First-principles data

Crystal & Symmetry & Functional & Result \\
\hline
Cr2MnSe3S & Cm, No. 8 & r2SCAN & electric field gradient V_zz at Mn -1.97 ×10²¹ V/m²; (V_xx − V_yy)/V_zz at the Mn site 0.69; Mn NQCC (absolute value) 15.7 MHz; highest ν_NQR(Mn) 4.39 MHz; electric field gradient V_zz at S 1.51 ×10²¹ V/m²; (V_xx − V_yy)/V_zz at the S site 0.82 \\
Cr-Al compound CrAl & P4/nmm, No. 129 & r2SCAN & ε_2^inter(0.5 eV) 4.8; ε_2^inter(0.75 eV) 7.1; ε_2^inter(1 eV) 10; ε_2^inter(1.25 eV) 22; ε_2^inter(1.5 eV) 24; ε_2^inter(2 eV) 23 \\